According to AM05, the (10-10) surface of trigonal CoMn in P-3m1 (thickness t = 4.2 Å) (remark: doubtful) has a work function Φ of 4.46 eV. According to r2SCAN+SOC, the (010) surface of triclinic GaPd8Te2 in P-1 (thickness t = 12.0 Å) has a work function Φ of 4.59 eV. At the PBEsol level, a film, in (10-10) orientation, of Ir5Cr (thickness ≈ 12 Å, indexed as {11-20} in the underlying hexagonal cell, Rh substituted for the outermost Ir) shows a work function Φ of 4.58 eV. According to HSE06, the (001) surface of orthorhombic Zn2PdBa in Cmcm (thickness t = 3.8 Å) has a work function Φ of 3.37 eV. According to HSE06, a film, in (010) orientation, of CuAu5 (thickness ≈ 8 Å, indexed as {11-20} in the underlying hexagonal cell, Ag substituted for the outermost Au) has a work function Φ of 4.12 eV. At the HSE06 level, the (10-10) surface of MgCu2In in P63/mmc (11.3 Å film) shows a work function Φ of 3.87 eV. According to LDA, the (001) surface of ZrCrB in P4/nmm (20.1 Å film) has a work function Φ of 3.83 eV. At the r2SCAN level, the (001) surface of orthorhombic Ni2Fe in Cmcm (thickness t = 5.2 Å) shows a work function Φ of 4.74 eV. According to LDA, the (100) surface of tetragonal MnBaPF in P4/nmm (thickness t = 5.9 Å) has a work function Φ of 2.40 eV. According to r2SCAN, the (100) surface of monoclinic In2Cu2Sb in C2/m (thickness t = 12.9 Å) has a work function Φ of 4.17 eV. According to r2SCAN+rVV10, the (110) surface of tetragonal AlCo2W in P4/mmm (thickness t = 7.6 Å) has a work function Φ of 4.87 eV. At the r2SCAN level, the (110) surface of tetragonal NiRh5 in P4/mmm (thickness t = 7.5 Å) shows a work function Φ of 5.08 eV.